Simulation summary

DFT (PBE) run on Ba2CaWO6 (I4/m), neutral Ca vacancy, 40-atom cell finished: net spin magnetization integrated over the cell = 2 μ_B, largest local magnetic moment (spin contribution) = 0.117 μ_B